First-principles data

| crystal | space group | method | bulk modulus [GPa] | observed |
|---|---|---|---|---|
| Mg2GeSiN4 | Pmn21, no. 31 | r2SCAN | 174 | - |
| ScIr2O6 | P42/mnm, no. 136 | r2SCAN | 245 | - |
| chalcopyrite AgInS2 | I-42d | r2SCAN+rVV10 | 62 | bulk modulus = 54.1 GPa (chalcopyrite) |
| Ag2CdSiTeS3 | Cm, no. 8 | r2SCAN | 52 | - |
| Sr3As4 | Fdd2 | r2SCAN+rVV10 | 43 | - |
| Ca3InN | Pm-3m, no. 221 | r2SCAN | 53 | - |
| NiRh5Zn6 | Immm | r2SCAN | 190 | - |
| Sn5S6 | C2/m, no. 12 | r2SCAN+rVV10 | 42 | - |
| orthorhombic PtSi | Pnma, no. 62 | r2SCAN | 189 | - |
| pyrite-type PdN2 | Pa-3, no. 205 | r2SCAN | 67 | - |
| Fe5Ni7 | P4/mmm, no. 123 | r2SCAN | 201 | - |
| Y2Ru2O7 | Fd-3m, no. 227 | r2SCAN | 208 | - |